Computed values

We ran r2SCAN on a Ga atom (neighbours O at 1.79, 1.85, 1.86 and 1.96 Å; nearest metal Ga at 2.90 Å; 1.8 Å from the defect) at an O vacancy (charge +2; the missing O was bonded to 3 Ga; nearest metals Ga at 1.8 Å, Ga at 2.0 Å, Ga at 2.3 Å, Ga at 2.5 Å and Ga at 3.2 Å) in amorphous In-Ga mixed oxide with a molar In-to-Ga ratio of 1:5 (remark: such values missed their lab check; a learned potential made the glass; includes a lasting rearrangement of the glass) and found that its gallium-71 quadrupolar coupling C_Q is -24.5 MHz and its EFG asymmetry parameter η is 0.63.
We ran HSE06 on r²SCAN geometries on a Ga atom (with a share of the trapped electrons; neighbours O at 1.97, 2.01 and 2.04 Å; nearest metal Zn at 2.90 Å; 1.65 Å from the defect) at an O vacancy with one H 3.1 Å away (charge -1; as H on metal; the missing O was bonded to 3 Ga; the metals nearest to the vacant site are Ga at 1.6 Å, Ga at 2.3 Å, Ga at 2.6 Å, Ga at 3.0 Å and Zn at 3.2 Å) in amorphous multicomponent oxide with In, Ga and Zn cations in a mole ratio of 1:4:1 (remark: such values missed their lab check; a learned potential made the glass; it may ionize in a larger cell; metals trap two of the electrons, and in HSE06 such forms are almost never as stable as charge +1; includes a lasting rearrangement of the glass) and found that its gallium-71 quadrupolar coupling C_Q is -22.5 MHz and its EFG asymmetry parameter η is 0.08.
We ran r2SCAN on a Ga atom (bonded to 5 O; 3.26 Å from the defect) at an O vacancy holding two H (charge 0; as two H on metals; the missing O was bonded to 3 Ga; nearest metals Ga at 1.8 Å, Ga at 2.1 Å, Ga at 2.2 Å, Ga at 3.1 Å and Zn at 3.4 Å) in amorphous Ga-Zn mixed oxide with a molar Ga-to-Zn ratio of 5:1 (remark: such values missed their lab check; a learned potential made the glass) and found that its gallium-71 quadrupolar coupling C_Q is -12.9 MHz and its EFG asymmetry parameter η is 0.77.
When a Ga atom (bonded to 4 O; 3.36 Å from the defect) at an O vacancy (charge +2; the missing O was bonded to 2 Ga and 1 Zn; nearest metals Ga at 1.7 Å, Ga at 2.0 Å, Zn at 2.3 Å, Ga at 2.6 Å and Ga at 2.7 Å) in amorphous Ga-Zn oxide (Ga:Zn = 1:1) is calculated with LAK on r²SCAN geometries (remark: such values missed their lab check; a learned potential made the glass), the gallium-71 quadrupolar coupling C_Q is -24.3 MHz.
When a Ga atom (bonded to 4 O; 3.96 Å from the defect) at an O vacancy with one H 2.4 Å away (charge -1; as H on metal; the missing O was bonded to 4 Ga; the metals nearest to the vacant site are Ga at 1.2 Å, Ga at 1.5 Å, Ga at 3.2 Å, Ga at 3.4 Å and Ga at 3.4 Å) in amorphous Ga₂O₃ is calculated with r2SCAN (remark: such values missed their lab check; a learned potential made the glass; metals trap two of the electrons), the gallium-71 quadrupolar coupling C_Q is 13.5 MHz and the EFG asymmetry parameter η is 0.10.
We ran r2SCAN on a Ga atom (bonded to 4 O; to 5 O without the defect; 2.65 Å from the defect) at an O vacancy with one H 3.2 Å away (charge -1; as H on metal; the missing O was bonded to 3 In and 1 Ga; the metals nearest to the vacant site are Ga at 1.7 Å, In at 1.8 Å, In at 2.5 Å, Ga at 3.6 Å and Ga at 3.7 Å) in amorphous In-Ga mixed oxide with a molar In-to-Ga ratio of 1:1 (remark: such values missed their lab check; a learned potential made the glass; metals trap two of the electrons, and in HSE06 such forms are almost never as stable as charge +1) and found that its gallium-71 quadrupolar coupling C_Q is 26.5 MHz and its EFG asymmetry parameter η is 0.56.
We ran HSE06 on r²SCAN geometries on a Ga atom (bonded to 5 O; 3.45 Å from the defect) at an O vacancy with one H 4.1 Å away (charge -1; as H on metal; the missing O was bonded to 2 Ga and 1 Zn; the metals nearest to the vacant site are In at 2.0 Å, In at 2.1 Å, In at 2.4 Å, Ga at 2.8 Å and Ga at 3.5 Å) in amorphous InGaZnO₄ (remark: such values missed their lab check; a learned potential made the glass; it may ionize in a larger cell; metals trap two of the electrons, and in HSE06 such forms are almost never as stable as charge +1) and found that its gallium-71 quadrupolar coupling C_Q is -13.8 MHz.
We ran LAK on r²SCAN geometries on a Ga atom (bonded to 4 O; 1.71 Å from the defect) at an O vacancy (charge +2; the missing O was bonded to 3 Ga; nearest metals Ga at 1.7 Å, Ga at 1.9 Å, Ga at 2.5 Å, Ga at 3.3 Å and Zn at 3.3 Å) in amorphous Ga-Zn mixed oxide with a molar Ga-to-Zn ratio of 2:1 (remark: such values missed their lab check; a learned potential made the glass; includes a lasting rearrangement of the glass) and found that its gallium-71 quadrupolar coupling C_Q is 17.2 MHz.
When a Ga atom (bonded to 4 O at 1.82 to 1.87 Å) in amorphous multicomponent oxide with In, Ga and Zn cations in a mole ratio of 2:3:1 (melt-quench model no. 3, without defects) is calculated with r²SCAN with semicore states (remark: such values missed their lab check; a learned potential made the glass), the gallium-71 quadrupolar coupling C_Q is -8.0 MHz.
When a Ga atom (bonded to 4 O; 3.68 Å from the defect) at an O vacancy with one H 3.4 Å away (charge +1; as H on metal; the missing O was bonded to 1 In and 3 Ga; the metals nearest to the vacant site are Ga at 1.8 Å, Ga at 2.0 Å, Ga at 2.2 Å, In at 2.7 Å and Ga at 3.3 Å) in amorphous In-Ga oxide (In:Ga = 1:2) is calculated with LAK on r²SCAN geometries (remark: such values missed their lab check; a learned potential made the glass), the gallium-71 quadrupolar coupling C_Q is -16.7 MHz.
When a Ga atom (bonded to 4 O; 3.94 Å from the defect) at interstitial H (charge -1; as a hydroxyl; nearest metals Zn at 2.5 Å, In at 2.6 Å, Zn at 2.9 Å, In at 2.9 Å and Zn at 3.4 Å) in amorphous multicomponent oxide with In, Ga and Zn cations in a mole ratio of 1:1:4 is calculated with r2SCAN (remark: such values missed their lab check; a learned potential made the glass; metals trap two of the electrons, and in HSE06 such forms are almost never as stable as charge +1; includes a lasting rearrangement of the glass), the gallium-71 quadrupolar coupling C_Q is -12.8 MHz and the EFG asymmetry parameter η is 0.51.
When a Ga atom (neighbours O at 1.85, 1.87, 1.90, 2.00 and 2.03 Å; nearest metal Ga at 2.92 Å; 2.24 Å from the defect) at an O vacancy (charge +2; the missing O was bonded to 3 In and 1 Ga; nearest metals In at 2.2 Å, Ga at 2.2 Å, In at 2.3 Å, In at 2.5 Å and In at 3.3 Å) in amorphous In-Ga mixed oxide with a molar In-to-Ga ratio of 3:1 is calculated with LAK on r²SCAN geometries (remark: such values missed their lab check; a learned potential made the glass; the structure isn't a minimum in HSE06), the gallium-71 quadrupolar coupling C_Q is -16.8 MHz and the EFG asymmetry parameter η is 0.49.
We ran r²SCAN with semicore states on a Ga atom (bonded to 5 O at 1.87 to 2.13 Å) in amorphous In-Ga oxide (In:Ga = 2:1) (defect-free, quenched sample 6) (remark: such values missed their lab check; a learned potential made the glass; the sign means little, as η is near 1) and found that its gallium-71 quadrupolar coupling C_Q is -19.6 MHz.
We ran LAK on r²SCAN geometries on a Ga atom (bonded to 4 O; 3.21 Å from the defect) at an O vacancy (charge +2; the missing O was bonded to 1 Ga and 2 Zn; nearest metals Zn at 1.9 Å, Ga at 2.2 Å, Zn at 2.6 Å, Ga at 3.2 Å and Ga at 3.9 Å) in amorphous Ga-Zn mixed oxide with a molar Ga-to-Zn ratio of 1:2 (remark: such values missed their lab check; a learned potential made the glass; includes a lasting rearrangement of the glass) and found that its gallium-71 quadrupolar coupling C_Q is -18.0 MHz.
When a Ga atom (bonded to 4 O; 3.90 Å from the defect) at interstitial H (charge -1; as a hydroxyl; nearest metals Ga at 2.3 Å, Ga at 2.3 Å, Zn at 2.8 Å, Zn at 3.0 Å and In at 3.0 Å) in amorphous In-Ga-Zn oxide (In:Ga:Zn = 1:2:1) is calculated with HSE06 on r²SCAN geometries (remark: such values missed their lab check; a learned potential made the glass; metals trap two of the electrons, and in HSE06 such forms are almost never as stable as charge +1; includes a lasting rearrangement of the glass), the gallium-71 quadrupolar coupling C_Q is -18.5 MHz.